Computed values

compound, system, functional, remark, rigid-band Fermi level above the CBM of the pristine host at the same electron density [eV], rigid-band DOS at E_F of the host at the same n-type carrier concentration [per eV per cm³]
3C-SiC (space group F-43m) doped with 1.8×10²¹ cm⁻³ Sb occupying 3.7% of the C sites, "neutral dopants on a regular lattice, r2SCAN cell of the dopant-free crystal, SOC off", r2SCAN, not checked against measurements, 0.711, 4.3e+21